First-principles data

r²SCAN run on Sn4Ag3Ni5Zr4 (P-43m) finished: electronic density of states near the Fermi level (within about 0.4 eV) = 0.352 states/eV per atom